crystal & system & theory & remark & ¹⁷O quadrupole coupling constant (C_Q) [MHz] & EFG asymmetry parameter η \\
\hline
InGaZnO4 in the amorphous phase & O atom (bonded to 1 In and 3 Zn; 3.25 Å from the defect) at interstitial H (charge -1; as H on metal; nearest metals Ga at 1.7 Å, Zn at 1.7 Å, Zn at 2.8 Å, Ga at 3.1 Å and Zn at 3.2 Å) & DFT-r2SCAN & such values missed their lab check; a learned potential made the glass; usually not the lowest form at this charge & 2.73 & 0.60 \\